Computed values

RPBE//rev-vdW-DF2 gives cyclo[CH2CHCHCHCHCH] adsorbed on Ru/Si-terminated CsCl-type RuSi(110) (remark: the same calculation in rev-vdW-DF2 missed its lab check) a formation energy (against CH4(g) and H2(g)) of 7.63 eV.

rev-vdW-DF2 gives CHC(C)C/Ni(111) (remark: this method missed its lab check) a formation energy (against CH4(g) and H2(g)) of 6.73 eV.

rev-vdW-DF2 predicts that CH2C(N)CHO/Cu(111) (remark: this method missed its lab check) has a formation energy (against CH4(g), NH3(g), H2O(g) and H2(g)) of 5.07 eV.

rev-vdW-DF2 predicts that Mo(CH3C(CH2)(CH3)N) adsorbed on Si-terminated tetragonal MoSi2(112) (remark: this method missed its lab check) has a formation energy (against Mo(s), CH4(g), NH3(g) and H2(g)) of 2.56 eV.

HISS gives an O vacancy near the interface of Al2O3 on cation-terminated In0.5Ga0.5As(001) (0.0 Å into the amorphous Al2O3 from interface 2, the lower cation-terminated (001) face of In0.5Ga0.5As against Al2O3, at a site bonded to 1 Al + 1 Ga + 1 In, Fermi level at the VBM of In0.5Ga0.5As, against O2 molecules) (remark: one site in one model; not converged with the cell's size; not checked against measurements) a formation energy (charge 0) of 3.43 eV.

DD-PBE0 gives one extra H2O molecule (intact or dissociated into two OH groups) in low-density a-InGaZnO4 (5.24 g/cm³) (at a site beside a void where it rests at charge 0 as two hydroxyls, with O bonded to Zn at 2.04 Å, In at 2.15 Å, In at 2.61 Å, and O bonded to Zn at 1.90 Å, Zn at 2.00 Å, Fermi level at the conduction band minimum, against water vapour) (remark: a learned potential made the glass; not checked against measurements, and a related check on crystals missed; without dispersion; one site in one model) a formation energy (charge 0) of -1.27 eV.

rev-vdW-DF2 gives SiFCH3 adsorbate on PtSi(011) with Si termination, indexed with axes b < a < c (remark: this method missed its lab check) a formation energy (against CH4(g), SiH4(g), HF(g) and H2(g)) of -1.53 eV.

optB88-vdW//rev-vdW-DF2 gives Ir(cyclo[CCH2CH2CHCHCH2CH2CH])(MeCp) adsorbed on Ir(111) precovered with 5.0 O per nm² (surface cell area 1.61 nm²) (remark: the same calculation in rev-vdW-DF2 missed its lab check on clean surfaces) a formation energy (against Ir(s), CH4(g) and H2(g)) of 12.01 eV and a change in adsorption energy from the clean surface (positive if weaker) of 0.60 eV.

r2SCAN gives interstitial O atom in the vicinity of the a-Al2O3/a-InGaZnO4 interface (on the a-InGaZnO4 side, 2.3 Å from interface 1, bonds: 2 O at charge +2, 2 Ga and 1 Zn at charge -2, Fermi level at the valence band maximum of a-InGaZnO4, chemical potential from O2 molecules) (remark: one site in one model; the defect moves or rebonds away from this site; not converged with the cell's size; not checked against measurements) a formation energy (charge -1) of 1.32 eV.

optB88-vdW//rev-vdW-DF2 predicts that CH3CH(CH2)OH/W(110) (remark: the same calculation in rev-vdW-DF2 missed its lab check) has a formation energy (against CH4(g), H2O(g) and H2(g)) of 1.26 eV.

r²SCAN+rVV10//rev-vdW-DF2 predicts that CH2CHCHCH2O adsorbed on Ru(10-11) (remark: the same calculation in rev-vdW-DF2 missed its lab check) has a formation energy (against CH4(g), H2O(g) and H2(g)) of 2.30 eV.

HISS gives interstitial H near the interface of HfO2/SiO2 on Si0.75Ge0.25(001) strained to Si (1.6 Å into the amorphous SiO2 from interface 4, the lower (001) face of Si0.75Ge0.25 against SiO2, bonded to 1 O at charge +1, bonded to 1 Si at charge -1, Fermi level at the VBM of Si0.75Ge0.25, against H2 molecules) (remark: one site in one model; probably a metastable form; not checked against measurements) a formation energy (charge -1) of 2.10 eV.